Simulation summary

Crystal, Symmetry, Case, Method, Remark, Result
rhombohedral VI3, R-3, -, RPBE//rev-vdW-DF2, not checked against measurements; open d shells are described poorly without a U, harmonic free energy of formation at 200 °C (from solid V and I2 gas at 1 bar) -0.195 eV/atom; harmonic free energy of formation at 300 °C (from solid V and I2 gas at 1 bar) -0.137 eV/atom; harmonic free energy of formation at 400 °C (from solid V and I2 gas at 1 bar) -0.079 eV/atom
C2H4 adsorbed on Al-terminated θ-CuAl2(001) precovered with 10.9 O per nm², -, 1.46 nm² cell, rev-vdW-DF2, "the surface itself rearranges; the layer rearranges into a higher form than its reference, and a lower one may exist; the layer has a lower arrangement that the search missed; may include a further rebuilding of the surface", net Bader charge on the adsorbate -1.50 e; work function change on adsorption -0.33 eV; highest harmonic wavenumber of the adsorbate 2938 cm-1
amorphous Ta2O5 with 4.7 OH per nm², -, "reaction O-H* + Ru(dmpd)2 → O-Ru(dmpd)* + Hdmpd (Ru(dmpd)2 = bis(2,4-dimethylpentadienyl)ruthenium), 1.27 nm² cell", HSE06-D3(BJ)//r2SCAN+rVV10, not checked against measurements; one patch of a glass that a learned potential made; the slab has a lower form, reaction energy (from the separated reactants to the separated products) -0.02 eV
gaseous Pt(acac), -, name: (acetylacetonato)platinum, ωB97M-V//ωB97X-D3(BJ), -, Pt 5d share of the orbital emptied by vertical ionization 60 %; O 2p share of the orbital emptied by vertical ionization 30 %; share of the orbital emptied by vertical ionization that lies outside the free atoms' occupied shells 4 %; root-mean-square radius of the orbital emptied by vertical ionization 1.6 Å
ScCu4Sn, F-43m, r2SCAN structure, PBEsol + Boltzmann transport with a constant mean free path, not checked against measurements; the lattice has imaginary phonons at 295 K in one or more functionals, "transverse orbital magnetoresistance Δρ/ρ (averaged over three axes, with field times mean free path at 100 T nm) 1.5 %; transverse orbital magnetoresistance Δρ/ρ (averaged over three axes, with field times mean free path at 1000 T nm) 31 %; longitudinal orbital magnetoresistance Δρ/ρ (averaged over three axes, with field times mean free path at 100 T nm) 0.85 %; longitudinal orbital magnetoresistance Δρ/ρ (averaged over three axes, with field times mean free path at 1000 T nm) 13 %"
zinc-blende InP, F-43m, "Cu on In's site, charge -2, no free-carrier scattering, 1e20 defects/cm³", HSE06 (partly with r2SCAN force constants) + T-matrix and Boltzmann transport, the same calculation in r2SCAN missed its lab check on dopants that give free carriers; the change in the bonds probably reaches beyond the atoms calculated, mean phonon-defect scattering rate from the mass change alone (0.5 THz) 0.0090 ns⁻¹; mean phonon-defect scattering rate from the mass change alone (1 THz) 0.17 ns⁻¹; mean phonon-defect scattering rate from the mass change alone (1.5 THz) 1.3 ns⁻¹; mean phonon-defect scattering rate from the mass change alone (2 THz) 8.2 ns⁻¹; mean phonon-defect scattering rate from the mass change alone (3 THz) 54 ns⁻¹
non-crystalline In-Zn oxide of metal composition In:Zn = 2:1, -, "O atom (bonded to 2 In and 1 Zn; 3.02 Å from the defect) at an O vacancy holding two H (charge 0; as two H on metals; the missing O was bonded to 4 In; nearest metals In at 2.1 Å, In at 2.2 Å, In at 2.7 Å, In at 3.0 Å and In at 3.5 Å)", LAK on r2SCAN geometries, such values missed their lab check; a learned potential made the glass; the structure isn't a minimum in HSE06, quadrupole coupling C_Q of ¹⁷O 4.55 MHz
the gas-phase reaction [AlH2Me]2 → 2 AlH2Me, -, -, ωB97M-V//PBE0-D3(BJ), not checked against measurements, dissociation enthalpy at 298 K 140.3 kJ/mol; Gibbs energy of reaction at 298 K and 1 bar 93 kJ/mol; Gibbs energy of reaction at 500 K and 1 bar 60 kJ/mol; Gibbs energy of reaction at 700 K and 1 bar 29 kJ/mol
the aqueous cleavage of the Ga-Sb bond of GaCl2(H2O)-SbH2 (a cluster model of GaSb) by HBr, -, "3 further explicit waters, etchant at 1 mol/L, its parts already together, an alternative to the lowest path found, direct path with no adduct", LC-ωPBE-D3(BJ)/SMD//B3LYP-D4, "this method missed its lab check; a structure keeps a stray imaginary mode; the vibrations don't confirm a saddle; the metal has fewer neighbors than in many solids, so may react far more easily than its film; the metal may hold too few waters; ωB97M-V's barriers on metals are below measured ones", Gibbs energy barrier at 25 °C (largest rise from the reactants or any minimum reached first) 69.3 kJ/mol
HfZrO4, Pc, "C on O's site next to a vacancy of O, polar orthorhombic phase, Hf and Zr in alternate (001) planes, charge +3, spin 1/2, on the O site with 1 Hf and 2 Zr at a mean 2.11 Å and the O site with 2 Hf and 1 Zr at a mean 2.11 Å, about C1 symmetry", PBEsol on HSE06 geometries, -, net spin on all the C atoms 0.61 electrons; net spin on all the Hf atoms 0.07 electrons; net spin on all the O atoms 0.24 electrons; net spin on all the Zr atoms 0.08 electrons
"Si–Ge bond-breaking reaction in the etching of SiGe by aqueous HF2⁻ with NH4⁺, modeled by the Si(GeH3)(OH)2-GeH3 cluster", -, "3 further explicit waters, etchant at 1 mol/L, its parts already together, associative path", ωB97M-V/SMD//B3LYP-D4, this method missed its lab check, electronic energy of the product complex relative to the separated reactants -151.3 kJ/mol
Si, -, "vacancy–vacancy defect pair (V_{Si}–V_{Si}), in its lowest form at each charge", DFT-HSE06, the spin is unsure, "relaxation volume (charge 0) -28.5 Å³; slope of the formation energy with tensile biaxial strain in the (001) plane (charge 0, minimum over orientations) 112 meV/%; slope of the formation energy with tensile biaxial strain in the (001) plane (charge 0, maximum over orientations) 434 meV/%; slope of the formation energy with tensile strain under uniaxial stress along [110] (charge 0, minimum over orientations) 10 meV/%; slope of the formation energy with tensile strain under uniaxial stress along [110] (charge 0, maximum over orientations) 395 meV/%"
the gas-phase dissociation WOBr⁺ → WO⁺ + Br, -, -, ωB97M-V//ωB97X-D3(BJ), not checked against measurements, dissociation energy at 0 K 3.36 eV
gas-phase ion-pair formation e⁻ + SeH(vinyl) → Se(vinyl)⁺ (rearranged) + H⁻ + e⁻, -, -, B2GP-PLYP-D3(BJ)//ωB97X-D3(BJ), not checked against measurements; a ground state's spin is unsure, thermochemical threshold energy at 0 K 10.96 eV
beta-Ga2O3, -, "N–Li defect pair (N_{O}–Li_{Ga}), charge 0, at a 6-fold site of Ga and a 3-fold site of O, C1 symmetry", DFT-r2SCAN, -, bond length N-O (at the defect) 1.373 Å; mean distance from Li to 2 O neighbours (for the defect's Li) 1.954 Å; net spin moment 1 μB
rutile cell of 8 TiO2 formula units with substitution of 1 Al for Ti and 1 F for O, -, "lowest arrangement found, (110) film at -2% biaxial strain, space group Cm, the ideal rutile cell's axes a ≤ b, single domain at 0 K and fixed strain", r2SCAN+rVV10 with its own Born charges and ε∞, "this method missed its lab check; the cell is polar, so this may be a frozen ferroelectric's response; undoped rutile TiO2 comes out much too soft", static permittivity along a 57.5; static permittivity along b 57.5; static permittivity along c 47.5